DFT results

RaLa2PdO5 (P4/mbm) was studied in r2SCAN meta-GGA, where its ΔE_f equals -2.9 eV per atom. Within r2SCAN meta-GGA, ZrBeSi (P63/mmc, No. 194) is found to have a ΔE_f of -0.8 eV per atom. Zr3Ni2Pd2Sb4 (Pm, No. 6) was studied in r2SCAN meta-GGA, where its ΔE_f equals -0.7 eV per atom. Mg2Pt5Cu (I4/mmm, No. 139) was studied in r2SCAN meta-GGA, where its ΔE_f equals -0.6 eV per atom. K2LiPSe4 (Fddd, No. 70) was studied in r²SCAN+rVV10, where its ΔE_f equals -0.9 eV per atom. Within r2SCAN meta-GGA, Li2P3 (C2/m, No. 12) is found to have a ΔE_f of -0.5 eV per atom. Within r²SCAN+U+rVV10, TiI2Cl (Cmcm, No. 63) is found to have a ΔE_f of -1.2 eV per atom. TaNb6Mo3 (P21/m, No. 11) was studied in r2SCAN meta-GGA, where its ΔE_f equals -0.1 eV per atom. TbPtGe (Pnma, No. 62) was studied in r2SCAN meta-GGA, where its ΔE_f equals -1.2 eV per atom. ScNb2Ni9 (P4/mmm, No. 123) was studied in r2SCAN meta-GGA, where its ΔE_f equals -0.3 eV per atom. Ho8Rh5C12 (C2/m, No. 12) was studied in r2SCAN meta-GGA, where its ΔE_f equals -0.5 eV per atom. Within r2SCAN meta-GGA, LuCd2SbO6 (R3, No. 146) is found to have a ΔE_f of -2.1 eV per atom. Y2Pt6Sn (C2/m, No. 12) was studied in r2SCAN meta-GGA, where its ΔE_f equals -1.0 eV per atom. Within r2SCAN meta-GGA, ScMg3Au2 (Pmc21, No. 26) is found to have a ΔE_f of -0.6 eV per atom. La10Os2I15 (P-1) was studied in r²SCAN+rVV10, where its ΔE_f equals -1.5 eV per atom. Pd2Sn3 (P63/mmc, No. 194) was studied in r2SCAN meta-GGA, where its ΔE_f equals -0.4 eV per atom. Y4IrCl5 (C2/m, No. 12) was studied in r²SCAN+rVV10, where its ΔE_f equals -2.0 eV per atom. KBeCmF6 (P21/m, No. 11) was studied in r2SCAN meta-GGA, where its ΔE_f equals -3.8 eV per atom. Within r2SCAN meta-GGA, Hf2Rh5Sn (Pbam, No. 55) is found to have a ΔE_f of -0.9 eV per atom. SrNiOsO6 (P312, No. 149) was studied in r²SCAN+U, where its ΔE_f equals -1.7 eV per atom. TiPO4 (C2/c, No. 15) was studied in r²SCAN+U, where its ΔE_f equals -2.8 eV per atom. Within r2SCAN meta-GGA, HfTa5Nb4 (P4/mmm) is found to have a ΔE_f of 0.0 eV per atom. Within r2SCAN meta-GGA, Pd8Ge2Se (C2/m) is found to have a ΔE_f of -0.4 eV per atom. Ca2Ir3Al (P63/mmc, No. 194) was studied in r2SCAN meta-GGA, where its ΔE_f equals -0.6 eV per atom. Within r2SCAN meta-GGA, Ni8Pd (I4/mmm, No. 139) is found to have a ΔE_f of 0.0 eV per atom. VMn3Ir12 (P4/mmm, No. 123) was studied in r2SCAN meta-GGA, where its ΔE_f equals -0.3 eV per atom. La6AgAu3 (P21/m, No. 11) was studied in r2SCAN meta-GGA, where its ΔE_f equals -0.6 eV per atom. Within r2SCAN meta-GGA, Bi6GaO12 (R-3, No. 148) is found to have a ΔE_f of -1.2 eV per atom. Within r2SCAN meta-GGA, FePd9Ga2 (P4/mmm, No. 123) is found to have a ΔE_f of -0.4 eV per atom. Within r2SCAN meta-GGA, MoRh4Pt4 (I4/mmm, No. 139) is found to have a ΔE_f of -0.2 eV per atom. Within r2SCAN meta-GGA, BaFeAsO (P4/nmm) is found to have a ΔE_f of -1.2 eV per atom. Ba3Fe2RuO9 (P63mc) was studied in r²SCAN+U, where its ΔE_f equals -2.2 eV per atom.